We ran B2GP-PLYP-D3(BJ)//ωB97X-D3(BJ) on gaseous [GaF3]2 (name: gallium trifluoride dimer) (remark: not checked against measurements) and found that its adiabatic ionization energy is 13.42 eV, its vertical EA is 0.95 eV, its adiabatic electron affinity (anion optimises to a rearranged structure) is 2.31 eV and its anion vertical detachment energy (after anion rearrangement) is 5.17 eV.

When an O atom (neighbours Zn at 2.01 Å (which has 5 O), In at 2.11 Å (5 O), In at 2.12 Å (5 O), Ga at 2.15 Å (5 O); 2.77 Å from the defect) at an O vacancy (charge +2; the missing O was bonded to 2 In and 1 Ga; nearest metals In at 2.3 Å, In at 2.3 Å, Ga at 2.4 Å, Zn at 2.6 Å and Zn at 3.4 Å) in amorphous In-Ga-Zn-O (In:Ga:Zn = 4:2:3) is calculated with r2SCAN meta-GGA (remark: such values missed their lab check; a learned potential made the glass; the sign means little, as η is near 1), the nuclear quadrupole coupling constant C_Q of ¹⁷O is -2.70 MHz and the quadrupolar asymmetry is 0.84.

We ran r2SCAN meta-GGA on an O atom (bonded to 2 In, 1 Ga and 1 Zn; 3.45 Å from the defect) at interstitial H (charge +1; as a hydroxyl; nearest metals In at 2.7 Å, In at 2.7 Å, Ga at 2.9 Å, In at 3.6 Å and Ga at 4.0 Å) in amorphous InGaZnO$_4$ with a low mass density of 5.53 g cm⁻³ (remark: not checked against measurements; a learned potential made the glass; without the cell's charged background, about 0.2 eV higher per unit of positive charge; with the core hole its sign may differ) and found that its initial-state chemical shift of the O 1s binding energy from its mean in the defect-free film is 0.37 eV and its change in the atom's initial-state O 1s binding energy on introducing the defect is 1.07 eV.

We ran harmonic transition-state theory on optB88-vdW//rev-vdW-DF2 on the reaction AlH2(dmap)* → AlH2* + dmap* on Al/Ni-terminated NiAl(110) (dmap: 1-dimethylamino-2-propoxide) (remark: the same calculation in rev-vdW-DF2 missed its lab check on barriers; only an estimate, as no saddle converged) and found that its log10 of the forward rate constant in s⁻¹ at 200 °C is -3.3, its log10 of the forward rate constant in s⁻¹ at 300 °C is -0.4, its log10 of the forward rate constant in s⁻¹ at 400 °C is 1.6, its log10(k$_{rev}$/s⁻¹) at 300 °C, per site at unit coverages is 6.0 and its common logarithm of the reaction probability per molecule striking the surface from the gas at 300 °C is -0.3.

We ran r2SCAN+rVV10 on Cr-doped zinc-blende AlN (8.33% of cations replaced) (relaxed lattice parameters and positions (zero stress), one Al$_{44}$Cr$_4$N$_{48}$ SQS, no configurational averaging) (remark: the same calculation in HSE06 missed its lab check) and found that its theoretical energy band gap (counting any defect levels) is 0.3 eV.

When the 6-cation-layer CeO$_2$(100) slab (fluorite, Fm-3m) in vacuum (1 NH$_3$ adsorbed on each surface per 29 Å² cell) is calculated with HSE06 on r2SCAN+rVV10 geometries (remark: not checked against measurements), the E$_{surf}$ (mean of both faces, relative to the crystal and free NH3 at 0 K) is 1.2 J m-2, the energy relative to the bulk cubic (fluorite, Fm-3m) phase and free NH3 at 0 K is 359.3 meV per cation and the binding energy per adsorbed NH$_3$ relative to the pristine film (negative for favorable binding) is -0.661 eV.

When the gas-phase dissociation ZnEt(nBu) → Zn(nBu) + C2H5 is calculated with ωB97M-V//ωB97X-D3(BJ) (remark: not checked against measurements), the dissociation energy at 0 K is 2.86 eV.

When an In atom (bonded to 5 O; 2.61 Å from the defect) at an O vacancy holding two H (charge +2; as one H on metal and a hydroxyl; the missing O was bonded to 3 In and 1 Ga; nearest metals In at 2.2 Å, In at 2.2 Å, In at 2.3 Å, Ga at 2.4 Å and In at 3.1 Å) in amorphous In-Ga-Zn-O (In:Ga:Zn = 4:1:1) is calculated with HSE06 on r2SCAN geometries (remark: such values missed their lab check, which had only other elements; a learned potential made the glass), the ¹¹⁵In nuclear quadrupole coupling constant (C_Q) is 69 MHz.